C₂H₂NBr₂ (No. 2)
functional: r2SCAN+D4
mass density: 2.86 g/cc

CsGeBi (No. 186)
functional: r2SCAN+rVV10
mass density: 6.08 g/cc
ΔE vs. competing phases: 109 meV/atom
cohesive energy: 2.71 eV per atom

ilmenite-type CuVO₃ (No. 148)
functional: r2SCAN+rVV10
mass density: 5.54 g/cc
ΔE vs. competing phases: -22 meV/atom
cohesive energy: 5.49 eV per atom

K₄H₂S (No. 166)
functional: r2SCAN+rVV10
mass density: 1.46 g/cc
ΔE vs. competing phases: 63 meV/atom
cohesive energy: 2.29 eV per atom

B2O3 (C2)
functional: r2SCAN
mass density: 0.85 g/cc
ΔE vs. competing phases: 41 meV/atom
cohesive energy: 6.68 eV per atom
lab value: B2O3 (amorphous): density 1.81 g/cm³ (quenched glass); B2O3 (phase not stated): cohesive energy 6.467 eV per atom (heats of formation)

CsAgBr₃ (No. 20)
functional: r2SCAN
mass density: 4.77 g/cc
ΔE vs. competing phases: 16 meV/atom
cohesive energy: 2.59 eV per atom

orthorhombic LuGaO₃
functional: LDA
mass density: 9.43 g/cc
lab value: LuGaO3 (phase not stated): density 8.8 g/cm³

CsYbCl₃ (No. 221)
functional: PBE
mass density: 4.16 g/cc
ΔE vs. competing phases: -15 meV/atom
cohesive energy: 3.58 eV per atom

BaRh₂Sb₂ (No. 139)
functional: r2SCAN
mass density: 7.80 g/cc
cohesive energy: 4.37 eV per atom
total density of states (TDOS) at EF: 0.75 per eV per atom

PbSiF₆ (No. 82)
functional: PBE
mass density: 4.67 g/cc
cohesive energy: 4.67 eV per atom

Ni₃TeI₅ (No. 157)
functional: r2SCAN
mass density: 5.67 g/cc
cohesive energy: 2.73 eV per atom

OsP4 (C2221)
functional: r2SCAN
mass density: 6.67 g/cc
ΔE vs. competing phases: 35 meV/atom
cohesive energy: 4.76 eV per atom
lab value: OsP4 (r (CdP4 type), P21/c): density 6.78 g/cm³ (298 K, X-ray density)

AgNO₃ (No. 82)
functional: r2SCAN+rVV10
mass density: 4.55 g/cc
ΔE vs. competing phases: 36 meV/atom
cohesive energy: 3.61 eV per atom
lab value: AgNO3 (Pbca): density 4.352 g/cm³ (given as specific gravity)

Li₄MnCrO₆ (No. 5)
functional: r2SCAN+U
mass density: 3.85 g/cc
ΔE vs. competing phases: 14 meV/atom

La₂Ga₂Br (No. 166)
functional: PBE
mass density: 6.19 g/cc
ΔE vs. competing phases: 5 meV/atom
cohesive energy: 4.06 eV per atom
total density of states (TDOS) at EF: 0.41 per eV per atom

HfVB₄ (No. 191)
functional: r2SCAN
mass density: 8.57 g/cc
ΔE vs. competing phases: 41 meV/atom
cohesive energy: 6.85 eV per atom
total density of states (TDOS) at EF: 0.30 per eV per atom

N2S3O2 (P21)
functional: r2SCAN+rVV10
mass density: 2.18 g/cc
ΔE vs. competing phases: 317 meV/atom
cohesive energy: 3.66 eV per atom

Os₂Be (No. 62)
functional: r2SCAN
mass density: 17.83 g/cc
ΔE vs. competing phases: 333 meV/atom
cohesive energy: 6.53 eV per atom
total density of states (TDOS) at EF: 0.80 per eV per atom

PbF2 (P-62m)
functional: r2SCAN
mass density: 8.75 g/cc
ΔE vs. competing phases: 19 meV/atom
cohesive energy: 4.06 eV per atom
lab value: PbF2 (phase not stated): density 8.2 g/cm³ (given as relative density), cohesive energy 3.51 eV per atom (heats of formation)

YCu2Si2 (P4/nmm)
functional: r2SCAN
mass density: 5.80 g/cc
ΔE vs. competing phases: 74 meV/atom
cohesive energy: 4.81 eV per atom
total density of states (TDOS) at EF: 0.33 per eV per atom

GdPdAl (P-62m)
functional: PBE
mass density: 7.86 g/cc
ΔE vs. competing phases: 9 meV/atom
cohesive energy: 4.46 eV per atom
total density of states (TDOS) at EF: 0.73 per eV per atom

CsNF₆ (No. 166)
functional: r2SCAN
mass density: 3.38 g/cc
cohesive energy: 2.16 eV per atom

LiMn₂FeO₄ (No. 82)
functional: r2SCAN
mass density: 4.18 g/cc
ΔE vs. competing phases: 13 meV/atom
cohesive energy: 4.93 eV per atom

Hg₃ICl (No. 107)
functional: rev-vdW-DF2
mass density: 6.71 g/cc
ΔE vs. competing phases: 90 meV/atom

Fe₅CrO₈ (No. 12)
functional: r2SCAN+U
mass density: 5.11 g/cc
ΔE vs. competing phases: 5 meV/atom

U₂NiBe₃ (No. 194)
functional: r2SCAN
mass density: 11.47 g/cc
ΔE vs. competing phases: 151 meV/atom
cohesive energy: 4.54 eV per atom
total density of states (TDOS) at EF: 0.90 per eV per atom

CdAs (No. 136)
functional: r2SCAN
mass density: 5.81 g/cc
ΔE vs. competing phases: 13 meV/atom
cohesive energy: 2.13 eV per atom
lab value: CdAs (orthorhombic, Pbca): density 6.63 g/cm³

HgAu₂S₂ (No. 64)
functional: r2SCAN+rVV10
mass density: 9.17 g/cc
ΔE vs. competing phases: -11 meV/atom
cohesive energy: 3.05 eV per atom

Te₂Br (No. 59)
functional: r2SCAN
mass density: 4.68 g/cc
ΔE vs. competing phases: 29 meV/atom
cohesive energy: 2.11 eV per atom
lab value: Te2Br (orthorhombic, Pnma): density 5.8 g/cm³

Ca₂La₂Sn₃ (No. 199)
functional: r2SCAN
mass density: 5.16 g/cc
cohesive energy: 3.87 eV per atom
total density of states (TDOS) at EF: 0.80 per eV per atom

Li₂SiO₃ (No. 36)
functional: r2SCAN+D4
mass density: 2.58 g/cc
ΔE vs. competing phases: -44 meV/atom
lab value: density 2530 kg/m³ (298 K, theoretical density)

NdAg₆As (No. 63), spin polarization neglected
functional: r2SCAN
mass density: 9.23 g/cc
total density of states (TDOS) at EF: 0.25 per eV per atom